Simulation summary

1. self-standing CeO2(110) film of 8 cationic layers derived from the bulk Fm-3m fluorite structure, H2O coverage of 4 per 42 Å² on each side: PBEsol on r2SCAN+rVV10 geometries (remark: not checked against measurements) energy relative to the bulk cubic (fluorite, Fm-3m) phase and free H2O at 0 K -78.0 meV per cation